Calculated properties

* cesium palladium platinum hydride (Cs4PdPtH4) [Cmmm, orthorhombic]: LDA ΔHf -0.4 eV/atom
* Nb-Co-Ir compound Nb4Co5Ir3 [P2/m, monoclinic]: r²SCAN (remark: doubtful) ΔHf -0.3 eV/atom
* Hf-Ni-Al compound Hf2NiAl3 [R-3m, rhombohedral]: rMS-RPBEl ΔHf -0.5 eV/atom
* CaPd2PAs [I4mm, tetragonal]: HSE (remark: doubtful: it includes the strain energy of another functional's geometry) ΔHf -0.9 eV/atom
* Hf3ZrC2N2 [P4mm, tetragonal]: r²SCAN ΔHf -1.6 eV/atom
* yttrium scandium indium nitride (YScInN3) [P2/m, monoclinic]: AM05 (remark: doubtful: it includes the strain energy of another functional's geometry) ΔHf -1.3 eV/atom
* Mg-Au-Cu compound MgAuCu2 [I-4m2, tetragonal]: rSCAN ΔHf -0.2 eV/atom
* MgSn3S2Se2 [R3m, rhombohedral]: r2SCAN+SOC (remark: doubtful: it includes the strain energy of another functional's geometry) ΔHf -0.6 eV/atom
* BaCu3 [R-3m]: HSE ΔHf 0.0 eV/atom
* Ti-Ni-Al compound TiNiAl2 [Cmcm, orthorhombic]: N12 ΔHf -0.5 eV/atom
* magnesium mercury sulfide (MgHg2S3) [Imm2, orthorhombic]: GGA-PBEsol ΔHf -0.6 eV/atom
* Ti-Cu-Ga compound TiCu2Ga [P6_3/mmc, hexagonal]: HSE ΔHf -0.2 eV/atom
* Mg-Hf-Ir-Tl compound MgHfIrTl [F-43m, cubic]: PBEsol+D3(BJ)-ATM ΔHf -0.3 eV/atom
* Mg4BrClI6 [Cm, monoclinic]: LDA ΔHf -1.5 eV/atom
* In-Cu-Sn compound In2CuSn [Pm, monoclinic]: MS-B86bl (remark: doubtful: it includes the strain energy of another functional's geometry) ΔHf 0.1 eV/atom
* Ti-Mo compound Ti3Mo [Immm, orthorhombic]: LDA (remark: doubtful: it includes the strain energy of another functional's geometry) ΔHf -0.1 eV/atom
* LuScTa2O8 [C2]: WC (remark: doubtful: it includes the strain energy of another functional's geometry) ΔHf -3.3 eV/atom
* Cs3TeO4Cl [P-43m]: MACE-MPA-0 (machine-learned potential) ΔHf -1.7 eV/atom
* Cs2BiOF5 [I4mm, tetragonal]: r2SCAN+D3(BJ)-ATM ΔHf -2.4 eV/atom
* barium scandium oxide (Ba3Sc2O7) [I4/mmm, tetragonal]: GGA-PBEsol ΔHf -2.9 eV/atom
* W-Fe compound W3Fe [Cmmm, orthorhombic]: r²SCAN ΔHf 0.1 eV/atom
* mercury zinc tin antimonide (HgZnSn2Sb4) [I-4, tetragonal]: r²SCAN ΔHf 0.0 eV/atom
* scandium silver tin sulfide (ScAgSnS3) [Cmc2_1, orthorhombic]: HSE ΔHf -1.1 eV/atom
* Ba5SSe4 [Immm]: GGA-PBEsol ΔHf -2.1 eV/atom